Simulation summary

We ran HSE06 on r2SCAN geometries on Si3Ge (P-4m2) with Zn on 2.08% of the Si sites (7.5×10²⁰ cm⁻³) (ordered alloy, periodic array of neutral dopants, site beside 2 Si and 2 Ge, at the undoped r2SCAN lattice, site symmetry mm2, no spin-orbit coupling) (remark: not checked against measurements; another form is close in energy, and other methods may prefer it) and found that its energy of the conduction valley at 0.33 of the way from Γ to Z relative to the band edge (undoped host) is 0.179 eV and its change on doping in the energy of the conduction valley at 0.33 of the way from Γ to Z relative to the band edge is 0.006 eV.